DFT results

formula, space group, system, theory, remark, conduction band minimum below the vacuum level [eV], measured
SnBiSbTe4, -, sheet, DFT-PBEsol, doubtful, 4.4, -
Hf2ZrS4Te2, -, free-standing 2D crystal, HSE06@PBE, -, 4.6, -
SnGeSSe3, -, free-standing 2D crystal, hybrid DFT (HSE06), doubtful, 5.3, -
Sb2SeTe2, "Pm, no. 6", "(010) slab, 10.5 Å thick film", rSCAN, -, 4.7, -
cadmium zinc selenide CdZn4Se5, "R3m, no. 160", "(11-20) slab, 6.1 Å thick film", DFT (LDA), -, 4.0, -
Ge2STe, "Cm, no. 8", "(010) slab, 9.9 Å thick film", DFT (LDA), -, 4.4, -
GeTiO3, R-3, "sheet, 1 layer", DFT (LDA), -, 4.1, -
Bi3SbS3Te3, -, free-standing 2D crystal, HSE06@PBE, doubtful, 4.7, -
α-cristobalite SiO2, -, "(001) slab, 6.8 Å thick film", DFT (LDA), -, 4.6, SiO2 (amorphous): electron affinity 0.9 eV (298 K)
Cr2BrCl5, -, sheet, DFT-PBEsol, doubtful, 4.7, -
GaAlAsBi, "R3m, no. 160", "(11-20) slab, 10.5 Å thick film", DFT (LDA), -, 4.4, -
indium gallium nitride InGaN2, "Pmc2_1, no. 26", "(010) slab, 11.8 Å thick film", DFT-PBE, -, 4.6, -